At the r2SCAN meta-GGA level, tetragonal Eu3Co2In15 (P4/mbm, #127) shows a plasma frequency of 2.27 eV, a rms Fermi velocity of 3.43 ×10⁵ m/s, a resistivity times mean free path of 35.8 ×10⁻¹⁶ Ω m², a lowest plasma frequency of 1.79 eV, a highest plasma frequency of 3.01 eV and a resistivity times mean free path along best axis of 21.6 ×10⁻¹⁶ Ω m².

At the r2SCAN meta-GGA level, tetragonal Ti4WCo3 (P4/mmm, #123) shows a field gradient Vzz (W) of 19.8 ×10²¹ V/m² and a field gradient's asymmetry (W) of 0.00.

According to r2SCAN meta-GGA, LaPdPb (P-62m) has an interband ε2 (0.5 eV) of 22, an interband ε2 (0.75 eV) of 41, an interband ε2 (1 eV) of 39, an interband ε2 (1.25 eV) of 34, an interband ε2 (1.5 eV) of 30 and an interband ε2 (2 eV) of 20.

According to r2SCAN meta-GGA, monoclinic PtCuZn3 (C2/c, #15) (remark: metallic, and in good metals electrons carry most of the heat) has a bulk over shear modulus of 3.50, a longitudinal sound speed of 4.28 km/s, a transverse sound speed of 1.95 km/s, a mean sound speed of 2.19 km/s, a Debye temperature of 274 K and a minimum lattice thermal conductivity of 0.80 W/(m K).

At the r²SCAN+rVV10 level, orthorhombic Ba4Sb4Se11 (Pnnm, #58) shows a band centre from the valence band top (filled shells, Se 4p) of -2.15 eV.

At the r2SCAN meta-GGA level, beta-BaHf(PO4)2 shows a calculated least direct gap slope with log volume of 0.57 eV and a hydrostatic bulk modulus of 65.6 GPa.

According to r²SCAN+rVV10, monoclinic AgHfCl6 (C2/m, #12) has a field gradient Vzz (Ag) of -3.77 ×10²¹ V/m², a field gradient's asymmetry (Ag) of 0.17, a field gradient Vzz (Hf) of -23.9 ×10²¹ V/m², a field gradient's asymmetry (Hf) of 0.13, a quadrupole coupling size (Hf) of 1948 MHz and a highest NQR line (Hf) of 417 MHz.

At the r2SCAN meta-GGA level, hexagonal Pd6Ga2As (P-62m, #189) shows an interband ε2 (3 eV) of 10 and an interband ε2 (5 eV) of 6.8.

According to r2SCAN meta-GGA, tetragonal LaNiSiH (P4/nmm, #129) has a nearest neighbours (Ni–Si) of 2.29 Å and a nearest neighbours (La–H) of 2.46 Å.

At the r²SCAN + SOC level, double perovskite Rb2LiYBr6 shows a valence split off energy of 0.27 eV, a valence spin splitting of 0.00 meV, a valence spin splitting coefficient α of 0.00 eV Å, a conduction split off energy of 0.061 eV and a conduction spin splitting of 0.00 meV.

According to r2SCAN meta-GGA, NaYCu2Sb2 (P-3m1) has a states at Fermi level with spin-orbit coupling of 0.14 per eV per atom.

According to r2SCAN meta-GGA, tetragonal W8Fe (I4/mmm, #139) has a sizes of spin moments (with spin-orbit coupling, Fe) of 2.72 μB.